Computed values

Q: What does HSE06 hybrid DFT give for SnPt<sub>2</sub>Au in P4/mmm?
A: The formation energy from the elements is -0.3 eV atom⁻¹.

Q: What does GGA-PBEsol give for PtCoZnGa in F-43m (remark: not the ground state)?
A: The formation energy from the elements is -0.4 eV atom⁻¹.

Q: What does r²SCAN+D3(BJ) give for Ba<sub>4</sub>SbAs<sub>3</sub>O<sub>14</sub> in C2/m (remark: doubtful: it includes the strain energy of another functional's geometry)?
A: The formation energy from the elements is -2.1 eV atom⁻¹.

Task: estimate the GGA-PBEsol result for LaYCoNiSe6 in R3.
Answer: formation energy from the elements -1.0 eV atom⁻¹

Q: What does revTPSS give for PtZr<sub>3</sub>S<sub>4</sub>Se<sub>4</sub> in P3m1 (remark: doubtful: it includes the strain energy of another functional's geometry)?
A: The formation energy from the elements is -1.1 eV atom⁻¹.

Task: estimate the rVV10 result for Nb<sub>2</sub>PdS<sub>4</sub>TeSe in Cm.
Answer: formation energy from the elements -0.8 eV atom⁻¹

Task: estimate the DFT-LDA result for La<sub>2</sub>O<sub>2</sub>Te (lanthanum oxytelluride) in P-3m1 (remark: doubtful: it includes the strain energy of another functional's geometry).
Answer: formation energy from the elements -3.1 eV atom⁻¹

Q: What does rMS-RPBEl give for TiBaAs<sub>2</sub>O<sub>8</sub> in P-3?
A: The formation energy from the elements is -2.0 eV atom⁻¹.

Task: estimate the GGA-PBEsol result for NiCoYB<sub>2</sub> in I-4m2.
Answer: formation energy from the elements -0.6 eV atom⁻¹

Q: What does DFT-LDA give for Na3ScCl6 in R-3?
A: The formation energy from the elements is -2.2 eV atom⁻¹.

Task: estimate the GGA-PBEsol result for ordered Sn<sub>0.25</sub>Ge<sub>0.75</sub>S<sub>0.25</sub>Se<sub>0.75</sub> in R3m.
Answer: formation energy from the elements -0.3 eV atom⁻¹

Q: What does GAM give for La<sub>4</sub>P<sub>3</sub>Se in I4/mmm?
A: The formation energy from the elements is -1.3 eV atom⁻¹.

Q: What does optB86b-vdW give for Pb<sub>2</sub>ZnBeSbPAs<sub>2</sub> in P1 (remark: doubtful: it includes the strain energy of another functional's geometry)?
A: The formation energy from the elements is 0.0 eV atom⁻¹.

Task: estimate the HSE06 hybrid DFT result for Rh3Ru in Pm-3m.
Answer: formation energy from the elements 0.0 eV atom⁻¹

Q: What does RPA@r²SCAN give for ordered LiBa<sub>0.5</sub>Sr<sub>0.5</sub>Sb in P-3m1?
A: The formation energy from the elements is -1.1 eV atom⁻¹.

Task: estimate the r2SCAN meta-GGA result for Al<sub>2</sub>CoRu in Cmmm.
Answer: formation energy from the elements -0.6 eV atom⁻¹

Task: estimate the WC result for ordered Cs<sub>0.5</sub>Rb<sub>0.5</sub>ZnI<sub>3</sub> in Cm (remark: doubtful: it includes the strain energy of another functional's geometry).
Answer: formation energy from the elements -1.1 eV atom⁻¹

Task: estimate the vdW-DF3-opt1 result for stannite-type HgCu<sub>2</sub>GeS<sub>4</sub>.
Answer: formation energy from the elements -0.4 eV atom⁻¹

Q: What does MACE-MPA-0 (machine-learned potential) give for Cu<sub>6</sub>Pt<sub>5</sub>Co in P-62m?
A: The formation energy from the elements is -0.1 eV atom⁻¹.

Task: estimate the HSE06 hybrid DFT result for Ni<sub>3</sub>Pt<sub>3</sub>Co<sub>3</sub>WMn<sub>2</sub> in P-1.
Answer: formation energy from the elements -0.4 eV atom⁻¹

Q: What does OFR2 give for CuRhTi<sub>4</sub> in P4/mmm (remark: doubtful: it includes the strain energy of another functional's geometry)?
A: The formation energy from the elements is -0.4 eV atom⁻¹.

Task: estimate the optB86b-vdW result for AgInSn in Cm (remark: doubtful: it includes the strain energy of another functional's geometry).
Answer: formation energy from the elements 0.1 eV atom⁻¹

Q: What does r2SCAN meta-GGA give for Na2Be2SbAs in P-3m1 (2 + 2 superlattice)?
A: The formation energy from the elements is -0.4 eV atom⁻¹.

Q: What does r2SCAN meta-GGA give for KLaO2 in P63/mmc?
A: The formation energy from the elements is -2.9 eV atom⁻¹.